[HLE17] YTiSi2O7 (space group C2), neutral Si vacancy, 33-atom cell: net spin moment of the cell = 1 μB, largest spin moment on one atom = 0.681 μB
[GW (G₀W₀@PBEsol)] BaKSb(11-20) (space group P6₃/mmc, #194), 8.9 Å thick film: calculated smallest direct gap = 0.877 eV